Simulation summary

* wurtzite AlN [P6_3mc], complex of a H interstitial and an Y-on-Al substitution, charge 0, spin 1/2, about Cs symmetry, nucleus: Al with 4 N at 1.85 to 1.93 Å and 1 H at 2.00 Å, 2.0 Å from the atom with the most spin, mean of 2 alike: PBEsol on HSE06 geometries (remark: this charge is never the stable one; the isotropic part lacks core polarization) ²⁷Al Fermi contact coupling A_iso 0.39 MHz, axial part b of the aluminum-27 hyperfine interaction (A∥ = A_iso + 2b) 1.03 MHz
* α-Al2O3, Ag-on-Al substitution, charge -1, spin 1/2, about C1 symmetry, nucleus: Al with 6 O at 1.82 to 2.01 Å, 2.83 Å from the atom with the most spin: PBEsol on HSE06 geometries (remark: the isotropic part lacks core polarization) ²⁷Al Fermi contact coupling A_iso -5.16 MHz, axial part b of the aluminum-27 hyperfine interaction (A∥ = A_iso + 2b) 0.46 MHz